Simulation summary

rev-vdW-DF2//r²SCAN+rVV10 run on bare Ta(110), reaction H2O → OH* + H* (dissociative adsorption), 1.23 nm² cell (remark: not checked against measurements) finished: E_ads before reaction (negative = bound) = -0.68 eV, reaction energy relative to the separated reactants = -3.01 eV